First-principles data

(010)-oriented TaWN2 surface (space group Cm, no. 8), d_slab = 4.5 Å by DFT-PBEsol → density of states within about 0.2 eV of the Fermi level 0.307 states/eV per atom
(010)-oriented HfNbC2 surface (space group Pmmn, no. 59), d_slab = 4.6 Å by DFT-PBE → density of states within about 0.2 eV of the Fermi level 0.411 states/eV per atom
FeCo3 (space group Pmmm, no. 47) by DFT-PBEsol → density of states within about 0.2 eV of the Fermi level 1.002 states/eV per atom, spin polarisation near the Fermi level -55.42 %, largest spin moment on one atom 2.439 μB
HfWN2 (space group P-6m2, no. 187) by DFT-PBEsol → density of states within about 0.2 eV of the Fermi level 0.165 states/eV per atom, mean Fermi velocity 2.624 10⁵ m/s
SrPdPtAs2 (space group P4/nmm) by DFT-PBEsol → density of states within about 0.2 eV of the Fermi level 0.559 states/eV per atom, shear modulus (Hill average) 33.37 GPa, Young's modulus (Hill average) 91.00 GPa, elastic constant C11 145.9 GPa, elastic constant C12 84.33 GPa, elastic constant C13 95.12 GPa
W3Re (space group R-3m), (0001) surface, 5.4 Å film by DFT-r2SCAN → density of states within about 0.2 eV of the Fermi level 0.812 states/eV per atom
(010)-oriented WIrO4 surface (space group Cmmm, no. 65), d_slab = 10.0 Å by DFT-PBEsol → density of states within about 0.2 eV of the Fermi level 0.417 states/eV per atom
(100)-oriented TiGeSi surface (space group Fdd2, no. 43), d_slab = 4.9 Å by DFT (LDA) → density of states within about 0.2 eV of the Fermi level 0.502 states/eV per atom
(11-20)-oriented Pb2CGe surface (space group R3m, no. 160), d_slab = 9.9 Å by r2SCAN+SOC (remark: doubtful) → density of states within about 0.2 eV of the Fermi level 0.401 states/eV per atom
indium monobismuthide, (100) thin film, ~10 Å thick by DFT-PBEsol → density of states within about 0.2 eV of the Fermi level 0.383 states/eV per atom
Pt2Mo-type VNi2 (space group Immm), (001) surface, 15.0 Å film by WC → density of states within about 0.2 eV of the Fermi level 1.084 states/eV per atom
CSi3 (space group P3m1) by optB88-vdW → density of states within about 0.2 eV of the Fermi level 0.176 states/eV per atom, mean Fermi velocity 4.512 10⁵ m/s
LiZn, (111) film, about 14 Å thick, with Al for the outermost Zn by DFT-PBEsol → density of states within about 0.2 eV of the Fermi level 0.338 states/eV per atom
(11-20)-oriented R8 elemental tin surface (space group R-3, no. 148), 18.3-Å-thick slab passivated with hydrogen by DFT-r2SCAN → density of states within about 0.2 eV of the Fermi level 0.043 states/eV per atom
(11-20)-oriented LiMoC2 surface (space group R-3m, no. 166), d_slab = 6.1 Å by DFT-PBEsol → density of states within about 0.2 eV of the Fermi level 0.294 states/eV per atom
calcium diantimonide (space group Cmcm, no. 63) by r2SCAN+D4 → density of states within about 0.2 eV of the Fermi level 0.298 states/eV per atom
(100)-oriented TiCuAl2 surface (space group Pmn21, no. 31), d_slab = 6.2 Å by DFT (LDA) → density of states within about 0.2 eV of the Fermi level 0.640 states/eV per atom
WGe2 (space group I4/mmm) by DFT-r2SCAN → density of states within about 0.2 eV of the Fermi level 0.238 states/eV per atom, mean Fermi velocity 4.635 10⁵ m/s
(100)-oriented sodium zinc antimonide surface (space group P4/nmm, no. 129), d_slab = 6.6 Å by DFT (LDA) → density of states within about 0.2 eV of the Fermi level 0.092 states/eV per atom
zirconium(III) nitride (space group P63/mmc, no. 194) by DFT-PBEsol → density of states within about 0.2 eV of the Fermi level 0.261 states/eV per atom, mean Fermi velocity 4.744 10⁵ m/s
HfNi, (001) thin film, about 10 Å thick, with zirconium in place of the outermost hafnium by PBE+SOC → density of states within about 0.2 eV of the Fermi level 0.807 states/eV per atom
TaMoSe4 (space group Cm, no. 8) by DFT (LDA) → density of states within about 0.2 eV of the Fermi level 0.538 states/eV per atom
(100)-oriented WGeSi surface (space group Ibam, no. 72), d_slab = 12.0 Å by DFT (LDA) → density of states within about 0.2 eV of the Fermi level 0.667 states/eV per atom
Ti3CN2 (space group C2/m), (100) surface, 4.5 Å film by DFT-PBEsol → density of states within about 0.2 eV of the Fermi level 0.458 states/eV per atom
LaCoSi, (100) thin film, ≈8-Å-thick layer with the outermost Si substituted by Sn, indices in the ordered crystal's lattice basis by DFT-PBEsol → density of states within about 0.2 eV of the Fermi level 0.629 states/eV per atom
PdAsSe (space group P213), (110) surface, 12.9 Å film by WC → density of states within about 0.2 eV of the Fermi level 0.409 states/eV per atom
HfTaSe4 (space group C2/m, no. 12) by PBE+D3(BJ) → density of states within about 0.2 eV of the Fermi level 0.348 states/eV per atom
La2Pd4CdPb (space group P-3m1, no. 164) by DFT-PBEsol → density of states within about 0.2 eV of the Fermi level 0.583 states/eV per atom
(110)-oriented L10 NiCu surface (space group P4/mmm, no. 123), d_slab = 7.0 Å by DFT (LDA) (remark: doubtful) → density of states within about 0.2 eV of the Fermi level 1.388 states/eV per atom
AgAl (space group R-3m, no. 166) by DFT-r2SCAN → density of states within about 0.2 eV of the Fermi level 0.315 states/eV per atom
lanthanum monoselenide, (110) thin film, about 8 Å thick, with lutetium in place of the outermost lanthanum by DFT-PBEsol → density of states within about 0.2 eV of the Fermi level 0.659 states/eV per atom
Ca2N, (11-20) film, about 9 Å thick, with Mg for the outermost Ca by rVV10 → density of states within about 0.2 eV of the Fermi level 0.370 states/eV per atom